Simulation summary

amorphous Ga-Zn mixed oxide with a molar Ga-to-Zn ratio of 2:1, Ga atom (neighbours O at 1.82, 1.83 and 1.86 Å; H at 1.60 Å; nearest metal Ga at 2.95 Å; 1.6 Å from the defect) at an O vacancy holding two H (charge 0; as two H on metals; the missing O was bonded to 2 Ga and 1 Zn; nearest metals Ga at 1.7 Å, Ga at 1.9 Å, Zn at 2.0 Å, Zn at 3.0 Å and Ga at 3.1 Å) by DFT (r2SCAN) (remark: not checked against measurements; a learned potential made the glass; with the core hole its sign may differ) -> Ga 1s XPS binding energy shift (initial-state approximation) referenced to the mean of all Ga sites in the defect-free film 0.14 eV, defect-induced initial-state shift in the Ga 1s binding energy of the same atom 0.32 eV
amorphous In-Ga mixed oxide with a molar In-to-Ga ratio of 1:5, Ga atom (bonded to 4 O; 2.87 Å from the defect) at an O vacancy (charge 0; the missing O was bonded to 3 Ga; nearest metals Ga at 1.5 Å, Ga at 1.8 Å, Ga at 2.4 Å, Ga at 2.9 Å and In at 3.6 Å) by DFT (r2SCAN) (remark: not checked against measurements; a learned potential made the glass; with the core hole its sign may differ) -> Ga 1s XPS binding energy shift (initial-state approximation) referenced to the mean of all Ga sites in the defect-free film 0.71 eV, defect-induced initial-state shift in the Ga 1s binding energy of the same atom 0.20 eV
Ga2O3 (amorphous), Ga atom (bonded to 4 O; to 5 O without the defect; 2.28 Å from the defect) at an O vacancy (charge 0; the missing O was bonded to 3 Ga; nearest metals Ga at 1.4 Å, Ga at 1.5 Å, Ga at 2.3 Å, Ga at 3.3 Å and Ga at 3.3 Å) by DFT (r2SCAN) (remark: not checked against measurements; a learned potential made the glass; with the core hole its sign may differ) -> Ga 1s XPS binding energy shift (initial-state approximation) referenced to the mean of all Ga sites in the defect-free film 0.54 eV, defect-induced initial-state shift in the Ga 1s binding energy of the same atom 0.33 eV
amorphous Ga-Zn mixed oxide with a molar Ga-to-Zn ratio of 5:1, Ga atom (bonded to 4 O; 2.48 Å from the defect) at an O vacancy (charge +2; the missing O was bonded to 3 Ga and 1 Zn; nearest metals Zn at 2.3 Å, Ga at 2.4 Å, Ga at 2.5 Å, Ga at 2.6 Å and Ga at 3.2 Å) by DFT (r2SCAN) (remark: not checked against measurements; a learned potential made the glass; includes a lasting rearrangement of the glass; without the cell's charged background, about 0.2 eV higher per unit of positive charge; with the core hole its sign may differ) -> Ga 1s XPS binding energy shift (initial-state approximation) referenced to the mean of all Ga sites in the defect-free film 0.42 eV, defect-induced initial-state shift in the Ga 1s binding energy of the same atom 0.07 eV
amorphous In-Ga mixed oxide with a molar In-to-Ga ratio of 1:2, Ga atom (bonded to 5 O; to 4 O without the defect; 3.46 Å from the defect) at interstitial H (charge +1; as a hydroxyl; nearest metals Ga at 2.3 Å, Ga at 2.7 Å, In at 2.7 Å, Ga at 2.8 Å and Ga at 2.9 Å) by DFT (r2SCAN) (remark: not checked against measurements; a learned potential made the glass; includes a lasting rearrangement of the glass; without the cell's charged background, about 0.2 eV higher per unit of positive charge; with the core hole its sign may differ) -> Ga 1s XPS binding energy shift (initial-state approximation) referenced to the mean of all Ga sites in the defect-free film -0.12 eV, defect-induced initial-state shift in the Ga 1s binding energy of the same atom -0.16 eV
amorphous InGaZnO_x (In/Ga/Zn molar ratio 2/3/1), Ga atom (with a share of the trapped electrons; neighbours O at 1.88, 1.90 and 1.91 Å; nearest metal Ga at 2.38 Å; 2.33 Å from the defect) at interstitial H (charge -1; as a hydroxyl; nearest metals Ga at 2.1 Å, Ga at 2.3 Å, In at 2.4 Å, Zn at 2.7 Å and Zn at 3.2 Å) by DFT (r2SCAN) (remark: not checked against measurements; a learned potential made the glass; the structure isn't a minimum in HSE06; metals trap two of the electrons, and in HSE06 such forms are almost never as stable as charge +1; without the cell's charged background, about 0.2 eV higher per unit of positive charge; with the core hole its sign may differ) -> Ga 1s XPS binding energy shift (initial-state approximation) referenced to the mean of all Ga sites in the defect-free film -0.31 eV, defect-induced initial-state shift in the Ga 1s binding energy of the same atom 0.08 eV
amorphous Ga-Zn mixed oxide with a molar Ga-to-Zn ratio of 1:1, Ga atom (bonded to 4 O; 3.46 Å from the defect) at an O vacancy (charge +2; the missing O was bonded to 2 Ga and 2 Zn; nearest metals Ga at 1.8 Å, Ga at 2.0 Å, Zn at 2.1 Å, Zn at 2.6 Å and Zn at 3.4 Å) by DFT (r2SCAN) (remark: not checked against measurements; a learned potential made the glass; without the cell's charged background, about 0.2 eV higher per unit of positive charge; with the core hole its sign may differ) -> Ga 1s XPS binding energy shift (initial-state approximation) referenced to the mean of all Ga sites in the defect-free film 0.23 eV, defect-induced initial-state shift in the Ga 1s binding energy of the same atom 0.21 eV